Simulation summary

compound  space group  system  method  remark  γ$_{surf}$ [J/m²]  experiment
Nb$_2$AsP(0 1 0) surface  No. 44  6.8 Å film  RPBE  doubtful: it includes the strain energy of another functional's geometry  2.20  -
Ti  P6/mmm  (0001) surface, 13.2 Å film  PBEsol  doubtful: it includes the strain energy of another functional's geometry  2.66  Ti (P63/mmc): mean surface energy = 1.7 J/m²